Simulation summary

With RPBE on rescaled PBEsol geometries, we obtain for the step along [011] on the (100) surface of Pt in Fm-3m (unreconstructed, one layer high, from the vicinal (7 -1 1) surface with terraces 9.7 Å wide) (remark: such dipoles came out smaller than the few measured ones) a step dipole moment per period (positive if it lowers the work function) of 0.047 D.